First-principles data

orthorhombic Rb₃TaTe₂Po₂ (Fmm2) by r2SCAN+D3(BJ)-ATM -> average high-frequency dielectric constant 4.896, direction-averaged n(0) 2.213
monoclinic ScInCl₄Br₂ (C2) by r2SCAN -> average high-frequency dielectric constant 3.284, direction-averaged n(0) 1.812
orthorhombic Ag₂SiS₃ (Cmc2₁) by PBEsol -> average high-frequency dielectric constant 7.496, direction-averaged n(0) 2.738
BiSbF6 (Amm2) by EV93 -> average high-frequency dielectric constant 3.367, direction-averaged n(0) 1.835